GaFe3O6 (Pna21) by DFT-r2SCAN -> magnetic moment per atom 0.5 Bohr magnetons per atom
HfGa2O3 (P21/c) by DFT-r2SCAN -> V/N 14 Å³/atom
bixbyite Ti2O3 by r²SCAN+U -> G 65 GPa, Young's modulus (Y) 175 GPa; vs measured: Ti2O3 (α-Al2O3 type, R-3c): shear modulus = 94.51 GPa (296 K, Hill average of single-crystal constants, ultrasonic pulse)
NaCa6NiGe2O12 (R32) by DFT-r2SCAN -> mass density 4.23 g cm⁻³, E_coh 5.26 eV atom⁻¹
Cu2Mn3Se4 (Pna21) by DFT-HSE06 -> computed band-gap energy 2.1 eV
RuAlO4 (I41md) by r²SCAN+U -> computed minimum direct band gap 1.06 eV
Mn6HfGe6 (P6/mmm) by DFT-r2SCAN -> bulk modulus K 147 GPa
Pb4Tl2Cs3 (Immm) by DFT-r2SCAN -> mass density 6.75 g cm⁻³, energy above the convex hull of competing phases 35 meV per atom, E_coh 2.20 eV atom⁻¹
MgCu2O4 (Fd-3m) by r²SCAN+U -> computed minimum direct band gap 1.47 eV
GaMnLi2 (F-43m) by DFT-r2SCAN -> mass density 3.85 g cm⁻³, E_coh 2.52 eV atom⁻¹, DOS(EF) 0.166 per eV per atom
V2Fe2O7 (Fdd2) by r²SCAN+U -> E_f -2.1 eV atom⁻¹
Cu5BO3Se (R32) by r²SCAN+rVV10 -> E_f -0.7 eV atom⁻¹
AlGa2InO6 (P21/c) by r²SCAN+rVV10 -> V/N 11 Å³/atom
Zr3N (Pnma), (120) surface by DFT-r2SCAN -> surface formation energy 2.2 J/m2
Fe2CoGeTe2 (R3m) by DFT-r2SCAN -> E_f -0.1 eV atom⁻¹
AuFeV (P4/nmm) by DFT-PBEsol -> magnetic moment per atom 0.0 Bohr magnetons per atom